Computed values

TaInS2 (P-6m2), +2.4% uniaxial strain along [0001], other dimensions held / GGA-PBEsol / basal-plane resistivity due to electron-phonon scattering at 300 K 33.04 μΩ cm / phonon-limited electrical resistivity ρc at 300 K 45.16 μΩ cm / electron-phonon coupling constant λ 0.464 / conduction-electron mean free path at 300 K 6.910 nm
tetragonal La4GeP (No. 123) / r²SCAN / basal-plane resistivity due to electron-phonon scattering at 300 K 33.32 μΩ cm / phonon-limited electrical resistivity ρc at 300 K 33.80 μΩ cm / electron-phonon coupling constant λ 0.260 / conduction-electron mean free path at 300 K 7.032 nm
V2Ru (P-3m1), on the lattice of Ta2Ru / GGA-PBEsol / basal-plane resistivity due to electron-phonon scattering at 300 K 44.76 μΩ cm / phonon-limited electrical resistivity ρc at 300 K 36.25 μΩ cm / electron-phonon coupling constant λ 0.553 / conduction-electron mean free path at 300 K 4.243 nm
cubic tungsten (W) (No. 229), uniaxial strain ε = +1% along [111] / GGA-PBEsol / basal-plane resistivity due to electron-phonon scattering at 300 K 5.173 μΩ cm / phonon-limited electrical resistivity ρc at 300 K 5.237 μΩ cm / electron-phonon coupling constant λ 0.300 / conduction-electron mean free path at 300 K 17.15 nm [observed: unstrained W (Im-3m): electron–phonon coupling constant = 0.28 (bulk value); unstrained W (bcc, Im-3m): resistivity = 5.6 μΩ cm; unstrained W (body-centered cubic, Im-3m): resistivity = 5.5 μΩ cm]
rhombohedral AlTi2C (No. 160) / r²SCAN / basal-plane resistivity due to electron-phonon scattering at 300 K 9.876 μΩ cm / phonon-limited electrical resistivity ρc at 300 K 89.99 μΩ cm / electron-phonon coupling constant λ 0.158 / conduction-electron mean free path at 300 K 14.13 nm [observed: AlTi2C (P63/mmc): resistivity = 22.6 μΩ cm (298 K, electrical conductivity), resistivity = 23 μΩ cm (300 K)]
tetragonal GaRh2Zr (No. 139) / r²SCAN / basal-plane resistivity due to electron-phonon scattering at 300 K 81.66 μΩ cm / phonon-limited electrical resistivity ρc at 300 K 7.227 μΩ cm / electron-phonon coupling constant λ 0.294 / conduction-electron mean free path at 300 K 11.06 nm
Ti4AlC2Se (P-6m2), on the lattice of Ti4GaC2Se / r²SCAN / basal-plane resistivity due to electron-phonon scattering at 300 K 13.81 μΩ cm / phonon-limited electrical resistivity ρc at 300 K 29.37 μΩ cm / electron-phonon coupling constant λ 0.128 / conduction-electron mean free path at 300 K 16.76 nm
BaPd2Cu3 (P6/mmm), on the lattice of BaNi2Cu3 / r²SCAN / basal-plane resistivity due to electron-phonon scattering at 300 K 10.06 μΩ cm / phonon-limited electrical resistivity ρc at 300 K 10.63 μΩ cm / electron-phonon coupling constant λ 0.227 / conduction-electron mean free path at 300 K 15.76 nm
hexagonal MoTiN2 (No. 174), lattice fixed to that of ZrMoN2 / r²SCAN (remark: doubtful) / basal-plane resistivity due to electron-phonon scattering at 300 K 44.24 μΩ cm / phonon-limited electrical resistivity ρc at 300 K 82.29 μΩ cm / electron-phonon coupling constant λ 0.222 / conduction-electron mean free path at 300 K 7.177 nm
hexagonal Ga2Mg (No. 189) / GGA-PBEsol / basal-plane resistivity due to electron-phonon scattering at 300 K 16.96 μΩ cm / phonon-limited electrical resistivity ρc at 300 K 14.45 μΩ cm / electron-phonon coupling constant λ 1.253 / conduction-electron mean free path at 300 K 4.748 nm
tetragonal Cu2TiCaGe (No. 119) / r²SCAN / basal-plane resistivity due to electron-phonon scattering at 300 K 54.84 μΩ cm / phonon-limited electrical resistivity ρc at 300 K 252.8 μΩ cm / electron-phonon coupling constant λ 0.369 / conduction-electron mean free path at 300 K 3.559 nm
tetragonal CaGe2Ir2 (No. 139) / r²SCAN / basal-plane resistivity due to electron-phonon scattering at 300 K 26.05 μΩ cm / phonon-limited electrical resistivity ρc at 300 K 30.87 μΩ cm / electron-phonon coupling constant λ 0.774 / conduction-electron mean free path at 300 K 3.962 nm